DFT (PBEsol) run on LuSc₅Ta₂O₁₄ (C2) (remark: doubtful) finished: mean electron effective mass = 1.89 electron masses
rev-vdW-DF2 run on Ge2SSe (P21/m) finished: mean electron effective mass = 0.26 electron masses
DFT (PBE) run on Mg₂Zn₂S₃Te (Amm2) finished: mean electron effective mass = 0.19 electron masses
PBEsol+D3 run on Na₂ZnSnO₄ (C2/m) finished: mean electron effective mass = 0.30 electron masses